Bi3Sb3SeS2Te6, sheet
functional: HSE06@PBE
calculated minimum direct band gap: 1.335 eV

tetragonal Zn$_2$Na$_2$CSe (P4mm)
functional: PBE+D3(BJ)
calculated minimum direct band gap: 0.868 eV

hexagonal AlBNP (P$\bar{6}$m2), +1.5% (0001) biaxial strain, out-of-plane dimension fixed
functional: HSE06@PBE
calculated minimum direct band gap: 1.593 eV

trigonal BaGeCO (P3m1)
functional: HSE06
calculated minimum direct band gap: 1.991 eV

tetragonal ordered AlP$_{0.6}$As$_{0.4}$ (I$\bar{4}$m2)
functional: PBEsol+D3(BJ)
calculated minimum direct band gap: 1.398 eV

trigonal Al$_3$GaB$_2$N$_6$ (P3m1)
functional: SCAN
calculated minimum direct band gap: 4.072 eV

cubic TiPbO$_3$ (Pm$\bar{3}$m)
functional: GW (G0W0 from PBEsol)
calculated minimum direct band gap: 3.107 eV

cubic MoLaMgTlO$_6$ (F$\bar{4}$3m), in the KMgLaMoO$_6$ lattice
functional: revTPSS
calculated minimum direct band gap: 1.623 eV